[vdW-DF2] HfVMn4 (space group F-43m), Ta substituting for Hf, 1 in 4 (remark: doubtful: it includes the strain energy of another functional's geometry): substitutional energy = 0.26 eV
[HSE] TiZn₃, film with its surfaces parallel to the (0001) planes, about 8 Å thick, with Cd for the outermost Zn (remark: doubtful): work function Φ = 4.08 eV
[GGA-PBEsol] TiAu2Al, (110) film, about 9 Å thick, with In for the outermost Al: average nearest-neighbour interatomic distance = 2.708 Å, thickness d from the bottommost to the topmost atom = 7.669 Å, distance from a substituted site to the nearest host atom in the film = 2.899 Å
[LAK] matlockite-type BaFI (space group P4/nmm), (100) surface, 13.8 Å film: E_vac − E_VBM = 5.42 eV
[r²SCAN] Ti₃Cu₄Si₂ (space group P-62m), V_Ti[0], 27-atom cell, from the pure elements: E_f = 3.07 eV
[HSE12s] Pd₆SnTe₂ (100) surface (space group I4mm), 6.0 Å film: N(E) within ~0.2 eV of EF = 0.331 states/eV per atom
[HSE] ScNi₅Ga₇ (space group C2), Sc_Ga[0] (next to 5 Ga, 5 Ni and 2 Sc), 26-atom cell, from the pure elements (remark: doubtful: it includes the strain energy of another functional's geometry): E_f = 0.32 eV
[r²SCAN] alpha-Sn (space group Fd-3m), Ir substituting for Sn, 1 in 32: substitutional energy = 1.38 eV
[r²SCAN] L12 NbIr₃, Al_Nb, 1 in 8: unit cell dimension a = 3.891 Å, average of the 12 shortest interatomic distances from the doping site = 2.752 Å, volume change per atom = -0.644 %
[DFT-LDA] BaScSi (space group P4/nmm), (100) surface, 11.9 Å film (remark: doubtful: it includes the strain energy of another functional's geometry): specific surface energy = 1.00 J/m^2
[GGA-PBEsol] PtAl₄Si (space group P4/mmm), V_Si[0], 24-atom cell, from the pure elements: E_f = 0.95 eV
[r²SCAN] TiNiZnIn (space group F-43m): unit cell dimension a = 6.222 Å, volumetric mass density = 7.907 g/cm3, average nearest-neighbour interatomic distance = 2.694 Å, shortest interatomic distance = 2.694 Å